Computed values

According to PBEsol, the (100) surface of Zr₄NiS₈ in C2/m, monoclinic (8.4 Å thick) has a calculated band gap of 0.00 eV.
At the r²SCAN+SOC level, the (101) surface of AuAg₄ in I4/mmm, tetragonal (8.5 Å thick) shows a density of states within about 0.2 eV of the Fermi level of 0.294 states/eV per atom.
At the LDA level, the (010) surface of TiRh6Al5 in Cmmm (19.0 Å film) shows a work function of 5.17 eV.
At the optB88-vdW level, the (101) surface of Ti4IrRh in P4/mmm (8.7 Å film) shows a density of states within about 0.2 eV of the Fermi level of 0.896 states/eV per atom.
At the r2SCAN level, the (100) surface of ordered Sb₂Se₀.₅Te₂.₅ in Imm2, orthorhombic (8.7 Å thick) shows a density of states within about 0.2 eV of the Fermi level of 0.358 states/eV per atom.
According to r²SCAN+D3(BJ), the point defect Sc_{Zr} in ZrRuI₆ in P31m, trigonal (1 of 6 replaced) has a lattice constant a of 7.176 Å, a lattice constant c of 6.515 Å, a mean distance from the doped site to its 7 nearest neighbours of 2.932 Å and a change in volume per atom of -0.263 %.
According to PBEsol, the (10-10) surface of NaClF2 in R-3m (7.5 Å film) has a mean distance to the nearest neighbour of 1.940 Å, a distance between the film's outermost nuclei of 7.678 Å and a shortest distance between two atoms of 1.762 Å.
According to r²SCAN+rVV10, SrNiPb3 in I4mm has a density of states within about 0.4 eV of the Fermi level of 0.396 states/eV per atom.